Computed values

Crystal & Symmetry & Case & Theory & Remark & Result \\
\hline
TiSi2 & Fddd & randomly placed C atoms on Si sites, 6.2 per 100 lattice sites, or 9% of the Si sites & LDA on PBEsol geometries & - & density of states at the Fermi level 0.38 states/(eV atom) \\
OH-terminated a-InGaZnO4 with 3.4 HF/nm² adsorbed (rearranged structure) & - & removal of one surface atom as H2O(g), periodic surface cell, 1.16 nm² in area & HSE06//r2SCAN+rVV10 & not checked against measurements; a rebuilt layer, which a real surface needn't reach; an upper bound; one patch of a glass that a learned potential made & removal energy (at the easiest site found, with any ligands taken from the surface) 1.07 eV \\
dissociative ionization of gas-phase NbFCl3 by electron impact to give NbCl3⁺ + F + 2e⁻ & - & - & r2SCAN-D4//ωB97X-D3(BJ) & not checked against measurements & thermochemical threshold energy at 0 K 13.56 eV \\
hydroxylated m-ZrO2(-111) slab carrying 4.5 bridging OH per nm² & - & reaction Mo(CO)6 → Mo(CO)5* + CO, at a gas pressure of 10 Pa, in a 1.33 nm² simulation cell & transition-state theory on HSE06-D3(BJ)//r2SCAN+rVV10 & r2SCAN+rVV10 missed its lab check on sticking probabilities & log10 of the net rate per site in s⁻¹, ignoring competing reactions (150 °C) -4.2; log10 of the net rate per site in s⁻¹, ignoring competing reactions (250 °C) -3.5; log10 of the net rate per site in s⁻¹, ignoring competing reactions (350 °C) -3.0; log10 of the net rate per site in s⁻¹, ignoring competing reactions (450 °C) -2.6 \\
near-interface oxygen vacancy in a-Al2O3/a-InGa3Zn2O8 & - & at a depth of 1.2 Å in amorphous Al2O3 from interface 1, with 2 Al and 1 Ga nearest neighbors & HISS & one site in one model; a nearby site is lower; a lower state of another sort isn't counted; includes a wider rearrangement of the stack; not converged with the cell's size; a lower structure may be missing; the same calculation in HSE06 missed its lab check & effective correlation energy U (charge +1) -0.93 eV \\
B2 LuIr & Pm-3m, cubic & - & PBEsol + Boltzmann transport with electron-phonon scattering & the same calculation in r2SCAN missed its lab check on Hall coefficients for a constant mean free path; may not be converged & ordinary weak-field Hall coefficient at 295 K (negative if electron-like) 6.08 ×10⁻¹⁰ m³/C; phonon-limited Hall mobility at 295 K 160 cm²/(V s) \\
slab model of the orthorhombic Pca21 Hf0.5Zr0.5O2 (011) surface (free-standing, 8 cation layers) & - & polarization along the c axis, alternating Hf/Zr layers, coverage of 1 H2O per 37 Å² on each surface & r2SCAN on r2SCAN+rVV10 geometries & the same calculation in r2SCAN+rVV10 missed its lab check; includes the effect of the field from its faces' net charge; it may have no barrier to the lower form; rough, as the bare film leaves this phase; only metastable & energy change from the bare film (per H2O taken up, negative if favorable) -1.042 eV \\
dissociation of TeOF into TeF and O in the gas phase & - & - & ωB97M-V//ωB97X-D3(BJ) & not checked against measurements & bond dissociation energy at 0 K 3.76 eV \\
OH-terminated amorphous HfO2 (6.7 OH nm⁻²) & - & O atom (in CO2; bonded to C; accepting an H bond from O) of reacted CO2 (turned into CHO3 (with OH from the slab, on Hf)), surface coverage 0.84 nm⁻² & PBEsol ΔSCF on r2SCAN+rVV10 geometries & not checked against measurements; one small patch, and a learned potential made the glass; other products may be lower & core-level O 1s binding-energy shift (relative to O bonded to C in gaseous CO2) -5.50 eV \\
substitutional N at the O site in amorphous Ga2O3 & - & on a threefold O site with Ga neighbors at 1.79, 1.86 and 1.98 Å in the pristine host, Fermi energy at the conduction band edge, with respect to ½N2 and ½O2 & HSE06 (relaxed in HSE06) & a learned potential made the glass; not checked against measurements, and a related check on crystals missed; one site in one model & formation energy (charge +1) 6.99 eV; formation energy (charge 0) 4.71 eV; formation energy (charge -1) 3.33 eV \\
Bi-doped SnO2 (P42/mnm, 2.08% of Sn sites substituted, 5.7×10²⁰ cm⁻³) & - & periodic dopants in charge state q = 0, undoped lattice parameters from r2SCAN, w/o SOC & TASK on r2SCAN geometries & not checked against measurements & shift of the valence band edge on doping (aligned at the host's cores) -0.007 eV; spectral weight kept by the valence band edge 99 %; share of the valence band edge on Bi 0.0 %; spin splitting of the valence band edge (minority minus majority) 0.014 eV \\
gas-phase dissociative electron attachment e⁻ + InMe(NEtMe) → In(NEtMe) + CH3⁻ & - & - & PBE0-D3(BJ)//ωB97X-D3(BJ) & not checked against measurements & thermochemical threshold energy at 0 K 0.87 eV \\